Relaxed structures from a DFT study of CH3C(CH2)CH3 adsorbed on Al-terminated θ-CuAl2(001) precovered with 8.2 N per nm²

They can include metastable forms and reference structures, such as a clean host or a free molecule. Learned potentials proposed many of the starting structures, and made any amorphous part.

A slab (Al64C4Cu24H8N12), relaxed in rev-vdW-DF2 with the first 48 atoms held:
112
Lattice="12.0884 0 0 0 12.0884 0 0 0 25" pbc="T T F"
Al 3.979 0.957 6
Al 10.023 0.957 6
Al 0.957 2.065 6
Al 7.001 2.065 6
Al 5.088 3.979 6
Al 11.132 3.979 6
Al 2.065 5.088 6
Al 8.11 5.088 6
Al 3.979 7.001 6
Al 10.023 7.001 6
Al 0.957 8.11 6
Al 7.001 8.11 6
Al 5.088 10.023 6
Al 11.132 10.023 6
Al 2.065 11.132 6
Al 8.11 11.132 6
Cu 0 0 7.218
Cu 6.044 0 7.218
Cu 3.022 3.022 7.218
Cu 9.066 3.022 7.218
Cu 0 6.044 7.218
Cu 6.044 6.044 7.218
Cu 3.022 9.066 7.218
Cu 9.066 9.066 7.218
Al 2.065 0.957 8.435
Al 8.11 0.957 8.435
Al 5.088 2.065 8.435
Al 11.132 2.065 8.435
Al 0.957 3.979 8.435
Al 7.001 3.979 8.435
Al 3.979 5.088 8.435
Al 10.023 5.088 8.435
Al 2.065 7.001 8.435
Al 8.11 7.001 8.435
Al 5.088 8.11 8.435
Al 11.132 8.11 8.435
Al 0.957 10.023 8.435
Al 7.001 10.023 8.435
Al 3.979 11.132 8.435
Al 10.023 11.132 8.435
Cu 0 0 9.653
Cu 6.044 0 9.653
Cu 3.022 3.022 9.653
Cu 9.066 3.022 9.653
Cu 0 6.044 9.653
Cu 6.044 6.044 9.653
Cu 3.022 9.066 9.653
Cu 9.066 9.066 9.653
Al 11.296 9.889 10.646
Al 11.224 3.818 10.678
Al 8.139 5.162 10.729
Al 5.114 9.983 10.71
Al 2.153 11.219 10.703
Al 5.119 3.936 10.809
Al 7.085 8.085 10.847
Al 8.105 11.197 10.774
Al 10.04 1 10.893
Al 7.059 1.994 10.938
Al 2.058 5.067 10.864
Al 3.928 6.999 10.94
Al 10.049 7.075 10.887
Al 4.13 1.097 10.951
Al 1.135 1.964 10.968
Al 1.092 7.931 10.984
Cu 9.091 3.203 12.013
Cu 11.961 5.87 11.988
Cu 6.034 6.019 12.023
Cu 9.258 9.295 11.969
Cu 12.046 11.929 11.975
Cu 3.118 3.279 12.242
Cu 2.897 9.201 12.174
Cu 6.056 11.759 12.242
Al 5.127 8.427 12.943
Al 3.607 11.345 13.068
Al 0.723 3.67 13.344
Al 0.745 9.638 13.44
Al 4.492 1.78 13.742
Al 4.435 4.99 13.697
Al 7.42 9.998 13.703
Al 7.241 3.657 13.941
N 11.907 5.242 13.896
N 6.337 5.284 13.941
N 9.28 9.806 13.911
N 0.084 11.346 13.904
Al 7.489 0.743 13.991
N 9.141 3.648 13.997
Al 10.045 5.259 13.952
Al 10.293 11.348 13.968
Al 1.174 0.79 14.145
N 3.032 0.627 14.184
Al 10.289 2.185 14.239
Al 7.329 6.859 14.212
Al 10.157 8.22 14.232
N 6.485 8.49 14.166
N 6.286 2.116 14.284
N 0.04 2.244 14.282
N 9.279 0.69 14.412
Al 0.791 6.743 14.406
N 9.132 6.735 14.449
N 11.962 8.309 14.35
H 3.704 8.089 15.023
C 3.326 5.322 15.336
H 2.782 4.356 15.41
C 2.347 6.471 15.63
C 3.114 7.765 15.897
H 4.075 5.286 16.162
H 2.448 8.603 16.163
H 3.829 7.627 16.732
H 1.001 5.176 16.825
C 1.564 6.119 16.925
H 0.858 6.917 17.216
H 2.272 5.989 17.767

A slab (Al64C4Cu24H8N12), relaxed in rev-vdW-DF2 with the first 48 atoms held:
112
Lattice="12.0884 0 0 0 12.0884 0 0 0 25" pbc="T T F"
Al 3.979 0.957 6
Al 10.023 0.957 6
Al 0.957 2.065 6
Al 7.001 2.065 6
Al 5.088 3.979 6
Al 11.132 3.979 6
Al 2.065 5.088 6
Al 8.11 5.088 6
Al 3.979 7.001 6
Al 10.023 7.001 6
Al 0.957 8.11 6
Al 7.001 8.11 6
Al 5.088 10.023 6
Al 11.132 10.023 6
Al 2.065 11.132 6
Al 8.11 11.132 6
Cu 0 0 7.218
Cu 6.044 0 7.218
Cu 3.022 3.022 7.218
Cu 9.066 3.022 7.218
Cu 0 6.044 7.218
Cu 6.044 6.044 7.218
Cu 3.022 9.066 7.218
Cu 9.066 9.066 7.218
Al 2.065 0.957 8.435
Al 8.11 0.957 8.435
Al 5.088 2.065 8.435
Al 11.132 2.065 8.435
Al 0.957 3.979 8.435
Al 7.001 3.979 8.435
Al 3.979 5.088 8.435
Al 10.023 5.088 8.435
Al 2.065 7.001 8.435
Al 8.11 7.001 8.435
Al 5.088 8.11 8.435
Al 11.132 8.11 8.435
Al 0.957 10.023 8.435
Al 7.001 10.023 8.435
Al 3.979 11.132 8.435
Al 10.023 11.132 8.435
Cu 0 0 9.653
Cu 6.044 0 9.653
Cu 3.022 3.022 9.653
Cu 9.066 3.022 9.653
Cu 0 6.044 9.653
Cu 6.044 6.044 9.653
Cu 3.022 9.066 9.653
Cu 9.066 9.066 9.653
Al 11.268 3.819 10.662
Al 8.135 5.159 10.726
Al 11.244 9.891 10.687
Al 8.213 11.271 10.671
Al 5.053 3.958 10.833
Al 6.993 8.124 10.797
Al 5.054 10.043 10.779
Al 2.117 11.207 10.838
Al 4.062 1.073 10.942
Al 7.042 2.099 10.883
Al 2.047 5.08 10.861
Al 3.938 6.992 10.909
Al 10.025 7.067 10.869
Al 10.172 1.062 10.951
Al 1.128 1.893 10.977
Al 1.156 7.932 10.973
Cu 9.149 3.243 12.005
Cu 11.954 5.893 11.986
Cu 6.047 6.013 12.01
Cu 9.014 9.223 11.958
Cu 6.17 12.007 11.995
Cu 3.047 9.335 12.238
Cu 12.054 11.818 12.156
Cu 3.023 3.271 12.263
Al 5.068 8.234 13.024
Al 0.604 9.63 13.107
Al 0.669 3.724 13.337
Al 9.895 11.396 13.384
Al 4.254 11.226 13.584
Al 1.522 1.069 13.675
Al 4.439 5.049 13.669
Al 4.509 1.994 13.774
Al 7.301 3.667 13.891
N 6.353 5.252 13.909
N 11.919 5.317 13.913
N 9.07 9.789 13.883
N 6.192 11.359 13.93
N 9.202 3.635 13.995
Al 10.066 5.268 14.014
Al 7.225 9.829 14.002
N 3.296 0.625 14.162
Al 10.287 2.084 14.166
N 0.065 2.191 14.189
Al 10.08 8.28 14.218
N 9.123 0.672 14.326
Al 7.291 0.754 14.259
N 6.26 2.244 14.331
Al 7.332 6.775 14.283
N 6.35 8.297 14.322
N 11.888 8.439 14.269
Al 0.762 6.879 14.351
N 9.138 6.741 14.499
H 3.633 8.27 15.089
C 3.305 5.458 15.285
H 2.771 4.489 15.37
C 2.304 6.592 15.592
C 3.037 7.889 15.932
H 4.057 5.435 16.109
H 2.341 8.694 16.221
H 0.955 5.232 16.712
H 3.739 7.729 16.774
C 1.501 6.178 16.857
H 0.775 6.954 17.162
H 2.193 6.032 17.709

A slab (Al64C4Cu24H8N12), relaxed in rev-vdW-DF2 with the first 48 atoms held:
112
Lattice="12.0884 0 0 0 12.0884 0 0 0 25" pbc="T T F"
Al 3.979 0.957 6
Al 10.023 0.957 6
Al 0.957 2.065 6
Al 7.001 2.065 6
Al 5.088 3.979 6
Al 11.132 3.979 6
Al 2.065 5.088 6
Al 8.11 5.088 6
Al 3.979 7.001 6
Al 10.023 7.001 6
Al 0.957 8.11 6
Al 7.001 8.11 6
Al 5.088 10.023 6
Al 11.132 10.023 6
Al 2.065 11.132 6
Al 8.11 11.132 6
Cu 0 0 7.218
Cu 6.044 0 7.218
Cu 3.022 3.022 7.218
Cu 9.066 3.022 7.218
Cu 0 6.044 7.218
Cu 6.044 6.044 7.218
Cu 3.022 9.066 7.218
Cu 9.066 9.066 7.218
Al 2.065 0.957 8.435
Al 8.11 0.957 8.435
Al 5.088 2.065 8.435
Al 11.132 2.065 8.435
Al 0.957 3.979 8.435
Al 7.001 3.979 8.435
Al 3.979 5.088 8.435
Al 10.023 5.088 8.435
Al 2.065 7.001 8.435
Al 8.11 7.001 8.435
Al 5.088 8.11 8.435
Al 11.132 8.11 8.435
Al 0.957 10.023 8.435
Al 7.001 10.023 8.435
Al 3.979 11.132 8.435
Al 10.023 11.132 8.435
Cu 0 0 9.653
Cu 6.044 0 9.653
Cu 3.022 3.022 9.653
Cu 9.066 3.022 9.653
Cu 0 6.044 9.653
Cu 6.044 6.044 9.653
Cu 3.022 9.066 9.653
Cu 9.066 9.066 9.653
Al 11.273 3.811 10.658
Al 8.195 5.168 10.697
Al 11.223 9.89 10.682
Al 8.195 11.258 10.67
Al 5.099 3.922 10.759
Al 2.113 5.138 10.835
Al 6.968 8.139 10.797
Al 5.026 10.023 10.808
Al 10.156 1.049 10.942
Al 4.041 1.065 10.944
Al 7.06 2.059 10.899
Al 10.061 7.089 10.876
Al 2.108 11.172 10.896
Al 1.132 1.884 10.983
Al 4.048 7.105 10.988
Al 1.165 7.926 10.989
Cu 8.956 9.189 11.948
Cu 9.15 3.221 12.002
Cu 11.978 5.864 11.982
Cu 6.176 5.985 11.977
Cu 6.13 11.975 11.991
Cu 12.005 11.807 12.161
Cu 3.005 3.302 12.285
Cu 3.06 9.251 12.288
Al 0.531 9.625 13.092
Al 0.633 3.694 13.341
Al 4.471 4.996 13.398
Al 9.797 11.326 13.369
Al 4.566 7.798 13.613
Al 4.19 11.188 13.562
Al 1.474 1.024 13.685
Al 4.47 1.964 13.797
Al 7.281 3.583 13.888
N 6.333 5.169 13.872
N 11.898 5.3 13.919
Al 7.066 9.694 13.873
N 8.937 9.726 13.869
N 6.116 11.283 13.909
N 9.181 3.587 13.993
Al 10.04 5.227 14.013
Al 10.249 2.02 14.149
N 3.25 0.599 14.162
N 0.027 2.157 14.191
Al 9.993 8.249 14.205
N 11.798 8.439 14.247
N 9.073 0.616 14.325
Al 7.237 0.659 14.27
N 6.23 2.169 14.341
Al 7.29 6.705 14.274
Al 0.708 6.904 14.279
N 6.222 8.17 14.324
N 9.094 6.689 14.499
C 3.692 6.323 14.999
H 3.671 5.211 15.181
H 2.81 8.956 15.418
C 2.306 6.805 15.504
H 4.472 6.599 15.746
C 2.48 8.193 16.145
H 1.7 4.809 16.25
C 1.831 5.84 16.618
H 1.54 8.562 16.583
H 3.241 8.15 16.95
H 0.869 6.157 17.057
H 2.57 5.813 17.444

A slab (Al64Cu24N12), relaxed in rev-vdW-DF2 with the first 48 atoms held:
100
Lattice="12.0884 0 0 0 12.0884 0 0 0 25" pbc="T T F"
Al 3.979 0.957 6
Al 10.023 0.957 6
Al 0.957 2.065 6
Al 7.001 2.065 6
Al 5.088 3.979 6
Al 11.132 3.979 6
Al 2.065 5.088 6
Al 8.11 5.088 6
Al 3.979 7.001 6
Al 10.023 7.001 6
Al 0.957 8.11 6
Al 7.001 8.11 6
Al 5.088 10.023 6
Al 11.132 10.023 6
Al 2.065 11.132 6
Al 8.11 11.132 6
Cu 0 0 7.218
Cu 6.044 0 7.218
Cu 3.022 3.022 7.218
Cu 9.066 3.022 7.218
Cu 0 6.044 7.218
Cu 6.044 6.044 7.218
Cu 3.022 9.066 7.218
Cu 9.066 9.066 7.218
Al 2.065 0.957 8.435
Al 8.11 0.957 8.435
Al 5.088 2.065 8.435
Al 11.132 2.065 8.435
Al 0.957 3.979 8.435
Al 7.001 3.979 8.435
Al 3.979 5.088 8.435
Al 10.023 5.088 8.435
Al 2.065 7.001 8.435
Al 8.11 7.001 8.435
Al 5.088 8.11 8.435
Al 11.132 8.11 8.435
Al 0.957 10.023 8.435
Al 7.001 10.023 8.435
Al 3.979 11.132 8.435
Al 10.023 11.132 8.435
Cu 0 0 9.653
Cu 6.044 0 9.653
Cu 3.022 3.022 9.653
Cu 9.066 3.022 9.653
Cu 0 6.044 9.653
Cu 6.044 6.044 9.653
Cu 3.022 9.066 9.653
Cu 9.066 9.066 9.653
Al 11.232 3.741 10.656
Al 8.216 5.179 10.681
Al 11.337 9.874 10.656
Al 2.144 11.229 10.716
Al 5.12 3.942 10.814
Al 2.09 5.112 10.829
Al 5.084 9.953 10.823
Al 8.083 11.182 10.77
Al 10.019 0.988 10.877
Al 7.059 1.984 10.944
Al 4.028 7.024 10.916
Al 10.086 7.128 10.889
Al 7.078 8.111 10.868
Al 4.135 1.134 10.974
Al 1.183 1.962 11.017
Al 1.128 7.853 11.055
Cu 11.857 5.733 11.926
Cu 9.071 3.221 12.03
Cu 6.247 5.969 11.985
Cu 9.27 9.313 11.972
Cu 12.031 11.966 11.976
Cu 2.873 9.248 12.234
Cu 6.042 11.805 12.224
Cu 3.103 3.409 12.325
Al 3.598 11.407 13.093
Al 4.805 8.165 13.318
Al 0.773 3.763 13.443
Al 0.736 9.792 13.467
Al 4.418 5.313 13.553
Al 7.335 9.978 13.568
Al 4.471 1.871 13.775
Al 0.782 6.967 13.797
Al 7.457 0.847 13.898
N 11.946 5.346 13.925
N 9.214 9.861 13.909
Al 10.227 11.414 13.947
N 0.024 11.46 13.928
Al 7.226 3.731 14.007
N 9.14 3.733 14.013
Al 10.075 5.334 14.039
N 6.332 5.358 13.962
N 6.417 8.489 14.139
N 3.011 0.7 14.193
Al 1.146 0.88 14.154
Al 7.349 6.913 14.226
N 6.262 2.195 14.309
N 0.021 2.336 14.315
Al 10.271 2.255 14.254
Al 10.145 8.315 14.303
N 9.234 0.77 14.376
N 11.961 8.433 14.35
N 9.148 6.812 14.508
